Compound & Space group & Case & Method & Remark & Result \\
\hline
triclinic SbAuF$_{6}$ & #2 & O-for-F substitution (O$_{\mathrm{F}}$) (site 2 of 3), 1 out of 24 & MS-B86bl & - & net spin magnetization integrated over the cell 1 μ_B; maximum atom-resolved spin moment 0.281 μ_B \\
HfTiMo2W2O18 & I4mm & - & PET-OMat-S (machine-learned potential) & - & atomic volume 15 Å^3/atom \\
trigonal AuAg(10$\bar{1}$1) surface & #164 & t$_{film}$ = 9.6 Å & DFT-PBEsol & - & density of electronic states g(E) within roughly 0.2 eV on either side of the Fermi level 0.281 states/eV per atom \\
tetragonal Ag$_{3}$In(100) surface & #139 & t$_{film}$ = 4.2 Å & DFT-r2SCAN & doubtful & density of electronic states g(E) within roughly 0.2 eV on either side of the Fermi level 0.285 states/eV per atom \\
trigonal RbLiPdF$_{6}$(11$\bar{2}$0) surface & #149 & t$_{film}$ = 7.9 Å & PET-MAD-S 1.6 (machine-learned potential) & - & specific surface energy 0.9 J m⁻² \\
orthorhombic Sr$_{3}$SnGe$_{2}$F$_{18}$ & #71 & - & DFT-HSE06 & - & atomic volume 20 Å^3/atom \\
CdSn3Zn2O6 & Cm & neutral Zn-on-Sn antisite (site 3 of 3), 24-atom cell & rVV10 & - & average outward movement of the atoms coordinating the defect site 0.000 Å; largest displacement magnitude among host-lattice atoms 0.098 Å \\
tetragonal Ta$_{3}$Ru$_{4}$Al & #123 & - & optB86b-vdW & - & calculated energy gap 0.0 eV \\
chalcopyrite copper gallium ditelluride & - & Cl-for-Te substitution (Cl$_{\mathrm{Te}}$), 1 out of 16 & BEEF-vdW & doubtful: it includes the strain energy of another functional's geometry & energy of substitution 0.2 eV \\
beta-molybdenum diboride & #166 & W-for-Mo substitution (W$_{\mathrm{Mo}}$), 1 out of 8 & DFT-r2SCAN & - & energy of substitution 0.3 eV \\
Ga12Al6O2N13As3 & P31m & middle pair & DFT-HSE06 & - & density of electronic states g(E) within roughly 0.4 eV on either side of the Fermi level 0.089 states/eV per atom \\
rhombohedral Hf$_{2}$S$_{3}$ & #148 & neutral H interstitial defect (H$_{\mathrm{i}}$), 30-atom supercell & DFT-r2SCAN & - & largest displacement magnitude among host-lattice atoms 0.260 Å \\